First-principles data

One impact of a neutral 35 eV Ar atom on F-passivated 2×1 Si(100) surface with each dimer atom capped by a single F (along the surface normal, aimed 0.1 Å off the outermost atom (F), line of flight 0.11 Å from F located 1.5 Å above the top and 0.60 Å from Si at the top, substrate at 0 K, depths positive below the host's highest atom, negative above) was studied in r2SCAN molecular dynamics (remark: one trajectory, not a mean), where its depth of the impinging particle after 66.1 fs of simulation time equals -1.72 Å, its depth of the impinging particle after 105 fs of simulation time equals -1.29 Å, its depth of the impinging particle after 188.7 fs of simulation time equals -1.09 Å, its depth of the impinging particle after 272.4 fs of simulation time equals -1.55 Å, its depth of the impinging particle after 353.4 fs of simulation time equals -2.40 Å and its depth of the impinging particle after 437.4 fs of simulation time equals -3.43 Å.